| Formula | Symmetry | Theory | Remark | Energy of mixing from Au5Cu4 and Au5Ni4 in the I4/mmm structure [meV/atom] |
|---|---|---|---|---|
| Au5CuNi3 | Fmm2 | r2SCAN meta-GGA | doubtful: it includes the strain energy of another functional's geometry | 4.358 |